Computed values

cubic Hg3S2Cl2(100)/rhombohedral TlBiTe2(10-14) by r²SCAN+rVV10 -> work of separation 0.667 J/m², shortest distance across 2.66 Å, interface dipole 1.18 eV
tetragonal InGaAs2(001) [zincblende (100)]/NaCl-type NdN(100) by r²SCAN+rVV10 -> work of separation 1.11 J/m², shortest distance across 1.96 Å, interface dipole 1.95 eV
monoclinic NbTe2(20-1)/hexagonal CdS(11-20) by r²SCAN+rVV10 (remark: this method failed a lab check: work of separation) -> work of separation 0.276 J/m²
orthorhombic NiSi(001)/anti-K2NiF4-type Ca4P2O(001) by r²SCAN+rVV10 (remark: this method failed a lab check: work of separation) -> work of separation 1.48 J/m²